We ran HISS on trigonal Ga3CuSc2(11-20) surface (P3m1) (6.3 Å thin film) and found that its theoretical energy gap is 0.00 eV. We ran GAM on orthorhombic calcium disulphide (Immm) and found that its average volume per atom is 24.2 Å³/atom.